Computed values

perovskite phase of KNbO3, stress-free, space group R3m | r²SCAN+rVV10 (remark: not checked against measurements) | shortest pseudocubic lattice constant: 4.006 Å | middle pseudocubic lattice constant: 4.007 Å | longest pseudocubic lattice constant: 4.007 Å | cell volume divided by the number of formula units: 64.34 Å3 | greatest distance of any atom from its ideal site: 0.18 Å